We ran ωB97M-V//r²SCAN+rVV10 on the reaction Ba* + F* + SiH4(g) → BaH* + SiH3F(g) at a top Ba atom (originally bonded to 7 F) on BaF₂(111) (1.48 nm² cell) (remark: not checked against measurements) and found that its ligand uptake energy (negative = exothermic) is 1.28 eV.

We ran rev-vdW-DF2//r²SCAN+rVV10 on the reaction Hf(acac)* + F* + Hacac(g) → Hf(acac)2* + HF(g) at a top Hf atom (originally bonded to 6 F) on HfF₄(-111) (1.78 nm² cell) (remark: not checked against measurements) and found that its ligand uptake energy (negative = exothermic) is -0.31 eV.

When the reaction Hf* + F* + Ga(NMe2)3(g) → Hf(NMe2)* + GaF(NMe2)2(g) at a top Hf atom (originally bonded to 6 F) on amorphous HfOF2 (1.39 nm² cell) is calculated with RPBE//r²SCAN+rVV10 (remark: not checked against measurements; one site of one small amorphous model), the ligand uptake energy (negative = exothermic) is 0.85 eV.

When the reaction Al(OiPr)2* + F* + iPrOH(g) → Al(OiPr)3* + HF(g) at a top Al atom (originally bonded to 3 O and 3 F) on fluorine-passivated α-Al₂O₃(0001) with 15.3 fluorine atoms per nm² (1.37 nm² cell) is calculated with RPBE//r²SCAN+rVV10 (remark: not checked against measurements; a state may be metastable), the ligand uptake energy (negative = exothermic) is 2.56 eV.

We ran r²SCAN+rVV10 on the reaction La(CH3COO)2* + CH3COOH(g) → La(CH3COO)3* + H* (on O) at a top La atom (originally bonded to 6 O) on bare hexagonal La2O3(0001) (1.20 nm² cell) (remark: not checked against measurements; a state may be metastable) and found that its ligand uptake energy (negative = exothermic) is -2.27 eV.

When the reaction Ti(NMe2)* + F* + Ga(NMe2)3(g) → Ti(NMe2)2* + GaF(NMe2)2(g) at a top Ti atom (originally bonded to 4 O and 2 F) on fluorinated anatase TiO₂(101) surface bearing 10.3 F per nm² (1.16 nm² cell) is calculated with r²SCAN+rVV10 (remark: not checked against measurements; a state may be metastable), the ligand uptake energy (negative = exothermic) is 0.39 eV.

When the reaction Hf(NH2)* + Cl* + NH3(g) → Hf(NH2)2* + HCl(g) at a top Hf atom (originally bonded to 4 O and 3 Cl) on chlorinated monoclinic HfO2(-111), with 9.2 Cl per nm² (1.31 nm² cell) is calculated with ωB97M-V//r²SCAN+rVV10 (remark: not checked against measurements; a state may be metastable; includes the strain of a crowded layer; may include a rearrangement of the surface), the ligand uptake energy (negative = exothermic) is 0.12 eV.

When the reaction InCl3(CO)* + CO(g) → InCl3(CO)2* at a top In atom (originally bonded to 5 O) on bare (111) facet of bixbyite-structured In₂O₃ (1.78 nm² cell) is calculated with HSE06-D3(BJ)//r²SCAN+rVV10 (remark: not checked against measurements; a state may be metastable), the ligand uptake energy (negative = exothermic) is -0.36 eV.

We ran rev-vdW-DF2//r²SCAN+rVV10 on the reaction Cd* + F* + Sn(acac)2(g) → Cd(acac)* + SnF(acac)(g) at a top Cd atom (originally bonded to 7 F) on CdF₂(111) (1.50 nm² cell) (remark: not checked against measurements) and found that its ligand uptake energy (negative = exothermic) is -0.08 eV.

We ran HSE06-D3(BJ)//r²SCAN+rVV10 on the reaction Al* + NMe3(g) → Al(NMe3)* at a top Al atom (originally bonded to 6 F) on α-AlF3(01-12) at its sixfold site (1.92 nm² cell) (remark: not checked against measurements; a state may be metastable) and found that its ligand uptake energy (negative = exothermic) is -1.54 eV.

When the reaction Ag* + Cl* + HCOOH(g) → Ag(HCOO)* + HCl(g) at a top Ag atom (originally bonded to 4 Cl) on AgCl(100) (1.81 nm² cell) is calculated with rev-vdW-DF2//r²SCAN+rVV10 (remark: not checked against measurements; the whole slab distorted, so it may not be the real surface), the ligand uptake energy (negative = exothermic) is 0.72 eV.

We ran RPBE//r²SCAN+rVV10 on the reaction In(CF3COO)2* + F* + CF3COOH(g) → In(CF3COO)3* + HF(g) at a top In atom (originally bonded to 6 F) on InF₃(01-12) (1.17 nm² cell) (remark: not checked against measurements; a state may be metastable) and found that its ligand uptake energy (negative = exothermic) is 1.50 eV.

When the reaction Zr* + F* + Ga(NMe2)3(g) → Zr(NMe2)* + GaF(NMe2)2(g) at a top Zr atom (originally bonded to 6 F; already out on the surface, 6.4 Å from its lattice site) on fluorinated (-111) surface of monoclinic ZrO₂ with 18.0 F atoms per nm² (in a rebuilt form of the surface, 1.33 nm² cell) is calculated with rev-vdW-DF2//r²SCAN+rVV10 (remark: not checked against measurements; includes a rearrangement of the surface; the surface has many rebuilt forms, and lower ones may exist; the surface is metastable, as it has a lower form), the ligand uptake energy (negative = exothermic) is 0.13 eV.

When the reaction Co* + N2H4(g) → Co(N2H4)* at a top Co atom (originally bonded to 5 Cl) on CoCl₂(10-14) (1.49 nm² cell) is calculated with r²SCAN+rVV10 (remark: not checked against measurements), the ligand uptake energy (negative = exothermic) is -1.26 eV.

When the reaction Y(OCH3)* + F* + CH3OH(g) → Y(OCH3)2* + HF(g) at a top Y atom (originally bonded to 3 O and 3 F) on F-covered bixbyite Y₂O₃(111) with 3.1 F atoms per nm² (1.94 nm² cell) is calculated with RPBE//r²SCAN+rVV10 (remark: not checked against measurements), the ligand uptake energy (negative = exothermic) is 0.79 eV.

We ran HSE06-D3(BJ)//r²SCAN+rVV10 on the reaction ScBr2* + F* + HBr(g) → ScBr3* + HF(g) at a top Sc atom (originally bonded to 6 F) on sixfold-coordinated site on ScF₃(100) (1.62 nm² cell) (remark: not checked against measurements; a state may be metastable) and found that its ligand uptake energy (negative = exothermic) is 0.67 eV.